trigonal In2GaN2As [P3m1] | PET-OMAD-S (machine-learned potential) | E_form 0.10 eV per atom